* monoclinic C14H10IN [No. 9]: r2SCAN+SOC spin splitting ΔE_VB 3 meV, spin-orbit-induced spin splitting in the conduction band 4 meV
* tetragonal Ta2SrRb2O7 [No. 139]: hybrid DFT (HSE06) calculated bandgap 3.6 eV
* monoclinic Ti23MgO40 [No. 8]: r2SCAN+U compression modulus 179 GPa
* YGa2BO6 [C2/c]: DFT (r2SCAN) average Bader volume of Y 12.3 Å3, average Bader volume of Ga 9.0 Å3, average Bader volume of B 1.1 Å3, average Bader volume of O 13.8 Å3
* SrGa2GeO6 [C2/c]: DFT (r2SCAN) m* of holes at 9° from the a-axis 2.1 m₀, hole effective mass along b 5.7 m₀, effective hole mass along a direction tilted 9° from the normal to the a–b plane 6.2 m₀
* Ca5Ag2Bi5 [C2/m]: r2SCAN+rVV10 absorptive part of the interband relative permittivity at 3 eV 14, absorptive part of the interband relative permittivity at 5 eV 6.2
* hexagonal ZnSr2GeSi2 [No. 194]: DFT (r2SCAN) CIELAB lightness L* 69, CIE a* -1, CIELAB b* (+ yellow, − blue) 3, metric chroma C*_ab 3
* Fr2LiPuI6 [Fm-3m]: hybrid DFT (HSE06) calculated minimum direct band gap 2.97 eV